transition-state theory on rev-vdW-DF2//r2SCAN+rVV10 (no better than guessing on published processes) gives the initial uptake of MoCl5 after the inhibitor 1-hexyne (100 Pa; a layer with a one-molecule gap in each cell wherever it stays) on bare Mo(110) vs. amorphous Si3N4 (4.3 nm⁻² NH2, 4.3 nm⁻² NH) (precursor at 10 Pa) (remark: this method missed its lab check on sticking probabilities; first steps on ideal surfaces, not a film's selectivity; one patch of a glass that a learned potential made; the slab has a lower form; this approach missed its lab check on selectivity; uptake on Mo(110) is rough; uptake on Si3N4 may be too high) a log10 of the uptake rate ratio of Mo(110) to Si3N4 at 250 °C of -4.1 and a log10 of the uptake rate ratio of Mo(110) to Si3N4 at 400 °C of -4.4.